At the rVV10 level, Bi4Sb2S2Te7 in P1, #1 shows an a-axis length of 4.356 Å, a b of 11.33 Å, a cell length c of 11.57 Å, a ρ_calc of 6.736 g/cc, a mean nearest-neighbour distance of 3.018 Å and an average layer spacing d_avg of 10.14 Å.

At the PET-OMat-S (machine-learned potential) level, Ti6TeSe in Pm-3, #200 shows an aggregate shear-wave velocity VS of 2.314 km s⁻¹ and a Debye temperature derived from elastic moduli of 302.6 K.

At the hybrid DFT (HSE06) level, substitutional Pd on the Y site (site 1 of 2) in cubic Y2O3 in Ia-3, #206 (1 out of 16) (remark: doubtful: it includes the strain energy of another functional's geometry) shows a substitution energy E_sub of 9.37 eV.

According to HLE17, the (100) surface of La2Rh2Bi in P4/mbm (3.8 Å film) has a workfunction of 2.71 eV.

At the vdW-DF-cx level, substitutional P on the Sb site in Au3Sb2 in Ibam, #72 (25% P-doped) shows a D(E) averaged from about 0.4 eV below to about 0.4 eV above EF of 0.417 states/eV per atom.

According to DFT (r2SCAN), the (100) surface of SrTaIr2Al in I-4m2 (6.3 Å film) has a mean nearest-neighbour distance of 2.645 Å, a vertical distance between the film's topmost and bottommost nuclei of 4.216 Å and a min. internuclear distance of 2.464 Å.

At the DFT (PBEsol) level, a neutral Pb vacancy defect in ScPb2BiO6 in P2_1/c, #14 (40-site supercell) shows an average nearest-neighbor outward relaxation at the defect site of 0.197 Å and a maximum displacement of a host atom from its unrelaxed position of 0.382 Å.

At the DFT (r2SCAN) level, a (100) slab of VRhAs (~12 Å thick, outermost As replaced by Sb) (remark: doubtful) shows a D(E) averaged from about 0.2 eV below to about 0.2 eV above EF of 0.558 states/eV per atom, a spin polarization near EF of -6.74 % and a maximum local spin moment of 2.102 μ_B.

According to vdW-DF2, the (110) surface of Pt3Cu in P4/mmm (9.7 Å film) has a calculated band gap of 0.00 eV.

According to PET-MAD-S 1.6 (machine-learned potential), Li2TlAsS4 in I-42m, #121 has a frequency of the lowest Γ-point optical mode (negative values denote imaginary frequencies) of 49.74 1/cm.

At the DFT (r2SCAN) level, substitutional In on the Si site in YAu2Si2 in I4/mmm, #139 (1 out of 10) shows an a-axis length of 4.291 Å, a cell length c of 10.24 Å, a mean distance between the dopant and its 5 nearest neighbours of 2.693 Å and a relative change in volume per atom of 2.478 %.

According to PBEsol+DMFT, a neutral Fe vacancy defect (next to 6 Fe and 2 Rh) in Fe7Rh in Im-3m, #229 (32-site supercell) has a largest lasting magnetic moment of any d shell in the paramagnetic regime of 2.340 μ_B and a maximum equal-time d-shell moment of 2.657 μ_B.

According to hybrid DFT (HSE06), NbSi in P2_13, #198 has a D(E) averaged from about 0.2 eV below to about 0.2 eV above EF of 0.306 states/eV per atom.

According to DFT (PBEsol), the (001) surface plane of Sn4S5 in I4/m, #87 (8.3 Å thick layer) has a D(E) averaged from about 0.2 eV below to about 0.2 eV above EF of 0.458 states/eV per atom.

At the DFT (r2SCAN) level, the (11-20) surface of IrNi2Sb6 in P-31m (9.9 Å film) shows an E_surf of 1.08 J/m².

At the r²SCAN+D3(BJ) level, an atomically thin sheet of Ga2Se3 in C2/m, #12 (1-layer-thick film) shows a mean nearest-neighbour distance of 2.398 Å, a distance between the outermost atomic planes of 4.307 Å, an a-axis length of 3.690 Å and a b of 10.12 Å.

According to PET-MAD-S 1.6+D3(BJ) (machine-learned potential), RbAgH2Br4 in I222, #23 has a bulk modulus B0 of 15 GPa.

According to r²SCAN-L, a neutral Na-on-Tl antisite in Fr2NaTlCl6 in Fm-3m, #225 (40-site supercell) (remark: doubtful: the cell's symmetry or starting geometry may have kept it from a lower structure) has a net μ_spin per cell of 2 μ_B and a maximum local spin moment of 0.207 μ_B.

At the DFT (r2SCAN) level, Fe substituting for Ge in Cu2Sb-type MnAlGe in P4/nmm (1 in 8) shows a D(E) averaged from about 0.4 eV below to about 0.4 eV above EF of 0.430 states/eV per atom, a spin polarization near EF of -0.88 %, a net μ_spin per cell of 21.85 μ_B and a maximum local spin moment of 2.766 μ_B.

At the SOGGA level, a neutral F vacancy defect in Na2TiF6 in P-31m, #162 (27-site supercell) shows a net μ_spin per cell of 1 μ_B and a maximum local spin moment of 0.580 μ_B.

According to DFT (PBEsol), Li3Hg2In3Se3S5 in P1, #1 has a directionally averaged hole effective mass (harmonic mean) of 0.429 m_e, a shear modulus (VRH average) of 14.88 GPa, an E_VRH of 39.82 GPa, a max. Γ phonon freq. (computed cell) of 373.5 1/cm, a formation energy referenced to the P-4 phases of Li3Hg2In3Se8 and Li3Hg2In3S8 of 5.490 meV/atom and a ν_VRH of 0.338.

At the hybrid DFT (HSE06) level, Zr6NiSi5 in Amm2, #38 (intermediate pair configuration) shows a D(E) averaged from about 0.4 eV below to about 0.4 eV above EF of 0.444 states/eV per atom.

At the DFT (r2SCAN) level, the (100) surface plane of MnAuO3 in P2_1/m, #11 (8.9 Å thick layer) (remark: not the ground state) shows a net magnetization of 0.80 μB/atom.

At the DFT (PBEsol) level, substitutional Ge on the In site (next to 6 Cu and 6 In) in CuIn in C2/m, #12 (1 out of 15) shows a substitution energy E_sub of 0.25 eV.